Simulation summary

| compound | system | method | remark | electron potential energy in vacuum outside the positive polar surface minus that outside the negative one [eV] |
|---|---|---|---|---|
| a free-standing (001) film of 4 cation layers cut from polar orthorhombic (Pca21) HfO2 | polar axis c, with 2 H2O taken up on each face and 1 × (H⁺ taken off on the positive face and H⁺ added on the negative face) per 26 Å² cell | r2SCAN+rVV10 | not checked against measurements; sensitive to the arrangement of H | 0.55 |